DFT results

IrIn2 [C2/m] (+3% biaxial strain in the (001) plane) was studied in DFT-HSE06, where its mean atomic volume equals 20.5 Å^3/atom.